Ni8Ir18Sn [Immm] / DFT (r2SCAN) / magnetization M: 0.00 Bohr magnetons per atom
Ba3Pt2 [R-3] / r2SCAN+rVV10 / magnetization M: 0.00 Bohr magnetons per atom
Bi2MnZr4 [I4/mcm] / DFT (r2SCAN) / magnetization M: 0.00 Bohr magnetons per atom
Pb12Ti11TcO35F [Fmm2] / HSEsol (remark: the magnetic order is undecided) / magnetization M: 0.03 Bohr magnetons per atom
perovskite AlCTi3 / DFT (r2SCAN) / magnetization M: 0.00 Bohr magnetons per atom
HfAs2O7 (hafnium pyroarsenate) [P-1] / DFT (r2SCAN) / magnetization M: 0.00 Bohr magnetons per atom
Mg38O39Pb [I4/m] / DFT (r2SCAN) / magnetization M: 0.00 Bohr magnetons per atom
luzonite AsCu3S4 / HSE06+D3 / magnetization M: 0.00 Bohr magnetons per atom